DFT results

We ran PBE on Al4Sb3As in P-43m and found that its lowest optical phonon at the zone centre (negative if imaginary) is 68.85 cm⁻¹.
When TiNbO4 in Cmmm, orthorhombic is calculated with LDA (remark: doubtful: it includes the strain energy of another functional's geometry), the energy of formation is -3.16 eV per atom.
We ran PBE+D4 on ordered Cd0.5Zn0.5O in P3m1, trigonal and found that its volume is 14.3 Å³ per atom.
When CdCa6Sr in P4/mmm, tetragonal (biaxially strained by +0.8% in the (001) plane) is calculated with PET-OMat-S (machine-learned potential) (remark: doubtful: it relaxed to a cell whose proportions differ from the given one's by over 8%), the volume is 39.7 Å³ per atom.
When an isolated sheet of Sb2S3 (biaxial strain ε_∥ = +0.75%) is calculated with PBEsol, the electron affinity is 4.31 eV.
We ran r2SCAN on Al2NP in P3m1 and found that its lowest optical phonon at the zone centre (negative if imaginary) is 159.2 cm⁻¹.
When SnSi5Ge6 in Cm, monoclinic is calculated with PBEsol, the volume is 22.5 Å³ per atom.
When Cu3Au7 in C2, monoclinic (biaxially strained by +3% in the (100) plane) is calculated with PBE+D3(BJ) (remark: doubtful: the k-mesh, or the interpolation on it, may be too coarse), the density of states within about 0.2 eV of the Fermi level is 0.348 states/eV per atom.
When WV in Pm-3m, cubic is calculated with PBEsol (remark: doubtful), the energy relative to the Cmmm order is -7.189 meV/atom.
When TaV2MoS6 in R3 is calculated with PBE (remark: doubtful), the energy of formation is -0.84 eV per atom.
When Zn4S2SeTe in Pmm2 (-1% biaxial strain in the (010) plane) is calculated with PBEsol, the mean electron mass is 0.12 electron masses.
We ran MACE-MPA-0 (machine-learned potential) on Cu2Ag2Cl3Br in Pmm2, orthorhombic (remark: without LO-TO splitting) and found that its top optical phonon is 181 cm⁻¹.
We ran PBEsol on Hf3ZrO8 in Amm2 and found that its mean electron mass is 0.85 electron masses.
We ran HSE06@PBE on Ga7Te10 in R32, rhombohedral (at 2 GPa) and found that its computed band gap is 1.57 eV.
When NiGeS2 in P-3m1 is calculated with PBEsol, the energy of formation is -0.24 eV per atom.
We ran SCAN on Fe4DyLu in F-43m, cubic (biaxially strained by -2.4% in the (001) plane) and found that its density of states within about 0.2 eV of the Fermi level is 1.639 states/eV per atom, its spin polarisation near the Fermi level is 25.80 % and its largest spin moment on one atom is 5.220 μB.